Calculated properties

Task: estimate the ωB97X-D3(BJ) result for the transition state for the gas-phase ligand-exchange reaction Rh(CH₂CHCH₂)(CO)₂ + GeH₄ → RhH(CO)₂ + GeH₃CH₂CHCH₂ (singlet path, step 2 of 2).
Answer: distance between the Rh and C atoms whose bond is broken in the reaction 2.21 Å, Rh-C MBO (bond broken on reaction) 1.09, distance between the Ge and H atoms whose bond is broken in the reaction 3.07 Å, Ge-H MBO (bond broken on reaction) 0.00, Rh–H distance (bond formed in the reaction) 1.59 Å and Rh-H MBO (bond formed on reaction) 0.80

Task: estimate the ωB97X-D3(BJ) result for the transition state of the gas-phase ligand exchange Rh(EtCp)(chd) + AlCl3 → Rh(chd)Cl + Al(EtCp)Cl2 (singlet path, step 1 of 2; chd: 1,3-cyclohexadiene).
Answer: distance between the Rh and C atoms whose bond is broken in the reaction 2.19 Å, Rh-C MBO (bond broken on reaction) 1.21, distance between the Al and Cl atoms whose bond is broken in the reaction 2.16 Å, Al-Cl MBO (bond broken on reaction) 0.91, Rh–Cl distance (bond formed in the reaction) 2.81 Å and Rh-Cl MBO (bond formed on reaction) 0.24